Calculations on a beryllium dopant on a gallium site next to a sulfur dopant on a nitrogen site in gallium nitride (charge 0, Cs symmetry, local vibrational mode: the highest of 5, in a phonon gap) with PBEsol at r2SCAN's lattice (remark: its lab check passed, but had no case like this) yield a harmonic wavenumber of 452 cm-1.
Calculations on the reaction SiHCl3* → SiHCl2* + Cl* on Si-terminated IrSi(011) (axes b < a < c) precovered with 3.8 PF3 per nm² (1.57 nm² cell) with RPBE//rev-vdW-DF2 (remark: a lower path, on which other bonds change too, may exist) yield an energy of the transition state relative to the gas-phase reactant of 2.40 eV.
Calculations on the gas-phase formation of Si(CH<sub>3</sub>)(NH<sub>2</sub>)<sub>3</sub> and CH<sub>4</sub> from Si(CH<sub>3</sub>)<sub>2</sub>(NH<sub>2</sub>)<sub>2</sub> and NH<sub>3</sub> by protonolysis with PBE0-D3(BJ)//ωB97X-D3(BJ) yield a reaction enthalpy at 298 K of -65.7 kJ/mol.
Calculations on the etch step *Al + *OH + HBr(g) → *Al-Br + H2O(g) (HBr turning OH into H2O) on AlN(0001) with 0.75 ML OH and 0.25 ML H<sub>2</sub>O on the top-layer Al sites (1.00 nm² cell) with r2SCAN+rVV10 (remark: not checked against measurements; a higher saddle may lie on the way; includes a rearrangement after desorption; other bonds change too; the polar slab has an unscreened field; the saddle covers only a later part of the step; the saddle may be that of another motion; the surface is metastable, as it has a lower form) yield an overall barrier (largest rise from any state to a later one, desorption included) of 0.60 eV.
With rev-vdW-DF2, we obtain for the reaction CH3CHC* → CH2CHC* + H* on Ir(100) (remark: not checked against measurements) a reaction energy (each species adsorbed separately) of -0.24 eV.
Calculations on a C atom (bonded to H and 2 C) of intact adsorbed acetylacetone (enol) on hydroxylated monoclinic HfO2(001), with 7.6 bridging OH per nm² (coverage 0.95 per nm²) with r2SCAN ΔSCF on r2SCAN+rVV10 geometries (remark: its lab check passed, but had no case like this; at best metastable, as a reacted form is lower) yield a core-level C 1s binding energy (from the vacuum level of the adsorbate-free surface, calibrated to one measured line) of 289.81 eV.
Calculations on *RuH<sub>2</sub>(PF<sub>3</sub>)<sub>4</sub> → *RuH(PF<sub>3</sub>)<sub>4</sub> + *H on the Al/Ru-terminated RuAl(110) facet with harmonic transition-state theory on rev-vdW-DF2 (remark: this method missed its lab check on barriers; a pose with a barely broken bond is lower; an earlier saddle may be higher; further bonds break past the saddle) yield a log10 of the forward rate constant in s⁻¹ (200 °C) of 13.0, a log10 of the forward rate constant in s⁻¹ (300 °C) of 13.1 and a log10 of the forward rate constant in s⁻¹ (400 °C) of 13.1.
With r2SCAN+rVV10, we obtain for the reaction Ta-N + CH3OH → Ta-OCH3 + H-N of one molecule with one Ta-N bond in a-Ta<sub>3</sub>N<sub>5</sub> (at one 1.98 Å bond picked for a low transition state, with the attacked Ta bonded to 5 N, and the leaving N to 3 Ta at angles of 95° and 159° to the bond) (remark: a learned potential made the glass; the attacked bond doesn't fully break) a zero-point correction to the reaction energy (from the free gas and the empty glass) of 0.10 eV.
With r2SCAN, we obtain for a Zn atom (bonded to 4 O; 2.90 Å from the defect) at interstitial H (charge -1; as a hydroxyl; nearest metals Zn at 2.3 Å, Zn at 2.4 Å, Zn at 2.5 Å, In at 2.5 Å and Zn at 2.8 Å) in amorphous In-Ga-Zn oxide (In:Ga:Zn = 5:1:6) (remark: not checked against measurements; a learned potential made the glass; it may ionize in a larger cell; metals trap two of the electrons, and in HSE06 such forms are almost never as stable as charge +1; without the cell's charged background, about 0.2 eV higher per unit of positive charge; with the core hole its sign may differ) an initial-state Zn 1s binding-energy shift (relative to its element's mean in the defect-free film) of 0.57 eV and an initial-state Zn 1s binding-energy shift (relative to the same atom without the defect) of 0.20 eV.
Calculations on a struck C lattice atom in silicon carbide (P6<sub>3</sub>mc, no. 186) (4H polytype, on one of the polytype's inequivalent sites, bonded to 4 Si, 192-atom cell at 0 K, kicked about 3° off [0001], 68° from pointing at a bonded neighbour, on a line that passes 0.2 Å from the Si atom 3.1 Å ahead, one trajectory after a recoil of 97.2 eV) with r2SCAN molecular dynamics yield a distance of the struck atom from its site (at 23.91 fs) of 2.61 Å, a distance of the struck atom from its site (at 35.94 fs) of 2.86 Å, a distance of the struck atom from its site (at 55.07 fs) of 2.91 Å, a distance of the struck atom from its site (at 81.55 fs) of 2.91 Å, a distance of the struck atom from its site (at 120.92 fs) of 2.40 Å and a distance of the struck atom from its site (at 180.2 fs) of 2.77 Å.
Calculations on an O atom (bonded to 3 Ga; 3.95 Å from the defect) at an O vacancy holding two H (charge +2; as one H on metal and a hydroxyl; the missing O was bonded to 2 In and 2 Ga; nearest metals Ga at 2.0 Å, In at 2.3 Å, Ga at 2.3 Å, In at 3.0 Å and In at 3.3 Å) in amorphous In-Ga-O with In:Ga = 1:1 with r2SCAN (remark: not checked against measurements; a learned potential made the glass; without the cell's charged background, about 0.2 eV higher per unit of positive charge; with the core hole its sign may differ) yield an initial-state O 1s binding-energy shift (relative to its element's mean in the defect-free film) of 0.88 eV and an initial-state O 1s binding-energy shift (relative to the same atom without the defect) of 0.84 eV.
With PBE0-D3(BJ)//ωB97X-D3(BJ), we obtain for the gas-phase dissociation Te(OiPr)2 → Te(OiPr) + OiPr (remark: not checked against measurements) a bond dissociation energy at 0 K of 2.32 eV.
With B3LYP-D4/C-PCM, we obtain for the aqueous cleavage of the Si-N bond of Si(NHSiH3)2(OH)-NHSiH3 (a cluster model of silicon nitride) by water (helped by acetic acid) (3 further explicit waters, etchant at 1 mol/L, associative path) (remark: this method missed its lab check; ωB97M-V's Si-N barriers are far below those from measured etch rates) a Gibbs energy rise at 25 °C (between the two points that set ωB97M-V's barrier) of 63.7 kJ/mol.
Calculations on ZB ZnO containing 16.7% lithium and 16.7% aluminum (cation basis) (stress-free, one quasi-random Zn32Li8Al8O48 cell) with r2SCAN+rVV10 (remark: not checked against measurements) yield a lattice constant a of 4.465 Å.
With HSE06 ΔSCF, we obtain for an O atom (bonded to 2 Si at 1.65 to 1.66 Å with an angle of 139°; 2.3 Å from the defect's centre; 0.1 Å into the Si0.5Ge0.5 from the Si0.5Ge0.5/SiO2 interface at the channel's upper face) at a Si dangling bond (backed by one Ge, one O and one Si) with added Cl (charge 0; 0.2 Å into the Si0.5Ge0.5 from the Si0.5Ge0.5/SiO2 interface at the channel's upper face) in a stack of HfO<sub>2</sub>/SiO<sub>2</sub> on Si<sub>0.5</sub>Ge<sub>0.5</sub>(001) pseudomorphically strained to Si (remark: atoms' shifts narrowly missed their lab check; one small model of the interface; the alloy is an ordered stand-in; includes this model's interface dipole) a core-level O 1s binding-energy shift (relative to the mean line inside the amorphous SiO2 on the channel's upper face without the defect) of -0.88 eV.
With TASK on r2SCAN+rVV10 geometries, we obtain for Fe-doped 2H-MoSe<sub>2</sub> (P63/mmc) with 4.17% of Mo sites substituted (6.7×10²⁰ cm⁻³) (bulk layered crystal, periodic array of neutral dopants, at the undoped r2SCAN+rVV10 lattice, site symmetry mm2, no spin-orbit coupling) (remark: not checked against measurements; another form is close in energy, and other methods may prefer it) an energy of the conduction valley at 0.25 of the way from K to H relative to the band edge (undoped host) of 0.033 eV, a change on doping in the energy of the conduction valley at 0.25 of the way from K to H relative to the band edge of -0.012 eV, a depth of the valence valley at K below the valence band edge (undoped host) of 0.329 eV and a change on doping in the depth of the valence valley at K below the valence band edge of 0.103 eV.